DFT results

Within rev-vdW-DF2, palladium replacing one silicon atom in the topmost atomic plane of the nickel/silicon-terminated (010) surface of NiSi (lattice constants ordered b < a < c) is found to have a perpendicular height of palladium measured from the outermost atoms of the clean surface of 0.30 Å, a deviation of the palladium atom from the regular lattice position of 0.61 Å, a nearest Pd–Ni separation of 2.55 Å, a nearest Pd–Si separation of 2.60 Å, a QTAIM charge of Pd of -0.28 e and a largest shift in a host atom's position of 0.33 Å.

Within rev-vdW-DF2, Pd substituting for one Si atom at a depth of 3.0 Å in Si-terminated NiSi2(111) is found to have a perpendicular height of palladium measured from the outermost atoms of the clean surface of -2.94 Å, a deviation of the palladium atom from the regular lattice position of 0.09 Å, a nearest Pd–Ni separation of 2.55 Å, a nearest Pd–Si separation of 2.58 Å, a QTAIM charge of Pd of -0.47 e and a largest shift in a host atom's position of 0.37 Å.